{"compound": "cristobalite-like germanium diselenide", "space_group": "I-42d", "system": "bismuth replacing selenium", "method": "HSE06 hybrid DFT", "nearest-neighbour Bi–Ge distance, charge state -1 [Å]": 2.65, "distance of the Bi atom from the lattice site, charge -1 [Å]": 0.49}